Task: estimate the PBEsol result for V10Pb3Si3 [P-62m].
Answer: formation energy 0.0 eV atom⁻¹

Task: estimate the WC result for ordered Ta1.6Nb0.4C [C2/m] (remark: doubtful: it includes the strain energy of another functional's geometry).
Answer: formation energy -0.6 eV atom⁻¹

Q: What does MACE-MPA-0 (machine-learned potential) give for Cu3AgO2 [R-3m]?
A: The formation energy is -0.4 eV atom⁻¹.

Q: What does r²SCAN give for Zn4Te3O [Cm] (remark: doubtful: it includes the strain energy of another functional's geometry)?
A: The formation energy is -0.6 eV atom⁻¹.

Q: What does PBE give for Al6Ga6NiSm4 [Im-3m]?
A: The formation energy is -0.5 eV atom⁻¹.

Q: What does MACE-MPA-0 (machine-learned potential) give for Ge3SSeTe [P3m1]?
A: The formation energy is -0.2 eV atom⁻¹.

Q: What does r²SCAN give for ordered Cd0.5Zn0.5S0.25Se0.75 [Pm]?
A: The formation energy is -0.8 eV atom⁻¹.

Q: What does PET-OMat-S (machine-learned potential) give for ScBr2 [Fm-3m]?
A: The formation energy is -1.4 eV atom⁻¹.

Q: What does PBE give for Mn2Sc5B7 [Cmmm]?
A: The formation energy is -0.1 eV atom⁻¹.

Task: estimate the PBE result for Tl6TaNbO8 [Amm2].
Answer: formation energy -1.6 eV atom⁻¹

Q: What does PBE give for ordered Hf0.75Ti0.25O2 [Pmm2]?
A: The formation energy is -3.3 eV atom⁻¹.

Q: What does RPBE give for SnZrHf2O8 [R3m] (remark: doubtful: it includes the strain energy of another functional's geometry)?
A: The formation energy is -2.7 eV atom⁻¹.